compound & case & theory & remark & decadic logarithm of the uptake rate ratio r(Ru(0001))/r(Al$_2$O$_3$) at 150 °C & decadic logarithm of the uptake rate ratio r(Ru(0001))/r(Al$_2$O$_3$) at 250 °C & decadic logarithm of the uptake rate ratio r(Ru(0001))/r(Al$_2$O$_3$) at 350 °C \\
\hline
Ru(0001) (clean) vs. a-Al$_2$O$_3$ (7.2 OH nm⁻²) & initial uptake of trimethylaluminium after the inhibitor acetic acid (100 Pa; a full layer wherever it stays), precursor partial pressure 10 Pa & transition-state theory on rev-vdW-DF2//r²SCAN+rVV10 (no better than guessing on published processes) & this method missed its lab check on sticking probabilities; first steps on ideal surfaces, not a film's selectivity; one patch of a glass that a learned potential made; the slab has a lower form; this approach missed its lab check on selectivity; uptake on Al2O3 is rough; uptake on Ru(0001) may be too low & -9.4 & -7.5 & -6.2 \\